First-principles data

HSE06 predicts that cubic GaNi4Sc [F-43m, no. 216] has a density of states within about 0.4 eV of the Fermi level of 0.504 states/eV per atom. HSE12s gives K substituting for Sr (16-fold site) in monoclinic Ag11Sr3 [C2/m, no. 12] (1 out of 6) a density of states within about 0.4 eV of the Fermi level of 0.300 states/eV per atom. r2SCAN gives Ti substituting for Hf in cubic VHf3C4 [Pm-3m, no. 221] (1 out of 12) a density of states within about 0.4 eV of the Fermi level of 0.329 states/eV per atom. r2SCAN gives P substituting for N (6-fold site) in monoclinic SrN [C2/m, no. 12] (1 out of 16) a density of states within about 0.4 eV of the Fermi level of 0.459 states/eV per atom. HSE06 predicts that a neutral vacancy on the vanadium sublattice in rhombohedral Mo6V [R-3m, no. 166] (periodic cell with 28 atoms) has a density of states within about 0.4 eV of the Fermi level of 0.501 states/eV per atom. OFR2 gives A15 Mo3Sn [Pm-3n] a density of states within about 0.4 eV of the Fermi level of 0.584 states/eV per atom. PBEsol gives Al substituting for As in orthorhombic Sc4AsTe3 [Cmmm, no. 65] (1 out of 4) a density of states within about 0.4 eV of the Fermi level of 0.530 states/eV per atom. SG4 predicts that neutral Ni on the Ru site in cubic NiRuSc2 [Fm-3m, no. 225] (periodic cell with 32 atoms) has a density of states within about 0.4 eV of the Fermi level of 0.506 states/eV per atom.